Simulation summary

formula; symmetry; system; functional; remark; γ_surf [J/m^2]
CdI2-type germanium diiodide; -; (011̄2) face; r²SCAN+rVV10; -; 0.20
Ba₃CaIr₂O₉ (barium calcium iridium oxide); P3̄m1; (0001) face; r2SCAN meta-GGA; -; 1.21
Ag₂HgSiSe₃S; Cm; (111̄) face; r2SCAN meta-GGA; perhaps lowered by a distortion; 0.28
intermetallic FePt₅; Cmmm; (151) face; r2SCAN meta-GGA; -; 2.03
intermetallic MoRh₂; Pnma; (113) face; r2SCAN meta-GGA; -; 2.83
Cu6TaNbTe8; P-4m2; (001) surface; r²SCAN+rVV10; may be polar; 0.64
Sc₅Ge₄ (scandium germanide); Pnma; (101) face; DFT (PBEsol); -; 1.37
Tl₂Mn₃F₈ (thallium manganese fluoride); R3̄m; (0001) face; r²SCAN+U; -; 0.07
3R-CuRhO₂; -; (112̄3) face; r²SCAN+U; -; 1.66
Sc₂Ir₆B (scandium iridium boride); Fm3̄m; (331) face; DFT (PBEsol); -; 2.94
intermetallic VW₂Mo₂; C2/m; (510) face; r2SCAN meta-GGA; -; 3.24
KLuZnTe₃ (potassium lutetium zinc telluride); Cmcm; (010) face; r²SCAN+rVV10; -; 0.29
In₂(CN₂)₃; R3̄c; (101̄1) face; r2SCAN meta-GGA; -; 0.67
C₆O₃N₆; P2₁; (101) face; r²SCAN+rVV10; -; 0.20
BaAgO₂ (barium silver oxide); P4/mmm; (210) face; r2SCAN meta-GGA; -; 0.89
Sc₃Sb₂Se; C2/m; (131) face; r²SCAN+rVV10; -; 0.67
TlY₅Te₄ (thallium yttrium telluride); I4/m; (001) face; r2SCAN meta-GGA; -; 0.51
Fe8Co3; C2/m; (40-3) surface; r2SCAN meta-GGA; -; 2.67
SrAu₂O₄ (strontium gold oxide); I4₁/a; (123) face; r2SCAN meta-GGA; may be polar; 1.57
CdZn3O4; P3m1; (11-21) surface; r2SCAN meta-GGA; -; 1.10
Ca2Sn; Pnma; (210) surface; r2SCAN meta-GGA; -; 0.73
Fe₅B₆ (iron boride); Cmmm; (151) face; r2SCAN meta-GGA; -; 2.07
intermetallic SrMg₂Pd; Cmcm; (010) face; r²SCAN+rVV10; -; 0.71
Te2O5; P21; (102) surface; r2SCAN meta-GGA; -; 0.75